Within DFT-LDA, CaFeN3 (Cmcm) (remark: doubtful: it includes the strain energy of another functional's geometry) is found to have a formation energy of -0.76 eV per atom.
HgMg4Se2Te3 (R3m) (uniaxial strain ε = -0.8% along [11-20]) was studied in DFT (r2SCAN), where its mean electron effective mass equals 0.15 electron masses.
Within DFT (PBEsol), RbRh3O6 (C2/m) is found to have a mean distance from the Rh site to its 6 nearest neighbours of 2.002 Å.
Within DFT (PBEsol), scandium oxide (R3m) is found to have an energy relative to the C2/m structure of 63.93 meV/atom.
Within hybrid DFT (HSE06), SrYFe2O5 (P4/mmm) is found to have a net magnetic moment of 1.00 μB per atom.
CrSO6 (P4/mmm) was studied in hybrid DFT (HSE06), where its largest spin moment on one atom equals 1.581 μB.
Within r²SCAN+rVV10, C12H8AgN5O3 (C2) (remark: doubtful: it includes the strain energy of another functional's geometry) is found to have a formation energy of -0.01 eV per atom.
Within RPA@r²SCAN, CdGeO3 (R-3c) is found to have a formation energy of -1.59 eV per atom.
Within DFT (r2SCAN), Ba2OTe (P4/nmm) (-3% (001) biaxial strain) is found to have a hole mass (harmonic mean over directions) of 0.495 m_e, a median energy of the optical transitions of 6.014 eV, an energy relative to the unstrained cell of 21.19 meV/atom and a mean in-plane stress, positive in tension of -3.563 GPa.
Sc7Pd2Te2 (Imm2) was studied in DFT (PBEsol), where its volume equals 21.8 Å³ per atom.
AlTi2BiO6 (I4mm) was studied in DFT (PBEsol) (remark: doubtful), where its formation energy equals -2.50 eV per atom.
Within HSE06+D3(BJ), SnMo2Se8 (P-3m1) is found to have a calculated band gap of 0.00 eV.
Within DFT (PBEsol), ScCuNiGe2 (I-4m2) is found to have a density of 6.934 g/cm³, a mean distance to the nearest neighbour of 2.468 Å, a lattice constant a of 3.841 Å, a lattice constant c of 10.15 Å and a mean distance from the Sc site to its 16 nearest neighbours of 3.074 Å.
Within hybrid DFT (HSE06), Ti2Ir3Ru3 (P-3m1) is found to have a lowest optical phonon at the zone centre (negative if imaginary) of 79.73 cm⁻¹.
Pd4Ag2Au3 (Immm) was studied in PET-MAD-S 1.6 (machine-learned potential) (remark: without LO-TO splitting), where its highest zone-center phonon frequency equals 166 cm⁻¹.
Within DFT (PBEsol), Ir4Mn (C2/m) (at 4 GPa) is found to have a volume of 13.4 Å³ per atom.
Within B1WC, CsNaOsO4 (I-4) (uniaxial strain ε = +2% along [001]) is found to have a calculated band gap of 2.34 eV.
Within PET-OMat-S (machine-learned potential), YGa2 (I41/amd) is found to have a shear modulus (Hill average) of 46.54 GPa, a Young's modulus (Hill average) of 114.7 GPa, an elastic constant C11 of 110.3 GPa, an elastic constant C12 of 51.91 GPa, an elastic constant C13 of 39.46 GPa and an elastic constant C33 of 165.8 GPa.
Within HSE06+D3, La2SnBr2 (R-3m) (-2% (0001) biaxial strain) is found to have a calculated band gap of 0.36 eV.
PtPd2Cu (P4/mmm) was studied in hybrid DFT (HSE06), where its bulk modulus equals 188 GPa.
Within rVV10, NiTa2Cl12 (P-1) (uniaxial strain ε = -2.4% along [100]) (remark: doubtful) is found to have a mean electron effective mass of 4.05 electron masses.
Within DFT-LDA, C13H9BrN2O2Se (P21/c) is found to have a calculated band gap of 1.52 eV.
KB2AsO6 (R-3) (on the lattice of KB2SbO6) was studied in SevenNet-0 (machine-learned potential), where its elastic constant C44 equals 13.35 GPa and its Poisson's ratio (Hill average) equals 0.176.
Mn3Ni (I4/mmm) was studied in PET-OMat-S (machine-learned potential), where its elastic constant C44 equals 133.1 GPa, its Poisson's ratio (Hill average) equals 0.228, its longitudinal speed of sound in a polycrystal equals 5.453 km/s, its transverse speed of sound in a polycrystal equals 3.236 km/s and its elastic Debye temperature equals 475.0 K.